crystal	symmetry	system	theory	remark	²⁹Si isotropic hf coupling (Axx + Ayy + Azz)/3 [MHz]	anisotropic part b of the silicon-29 hyperfine interaction (where A∥ = a + 2b) [MHz]
diamond cubic Si	Fd-3m	Cd on Si's site, charge -1, spin 1/2, about Cs symmetry, nucleus: Si with 3 Si at 2.32 to 2.33 Å and 1 Cd at 2.61 Å, with the most spin	r²SCAN on HSE06 geometries	sensitive to the k-mesh; the isotropic part lacks core polarization	-121	-40.1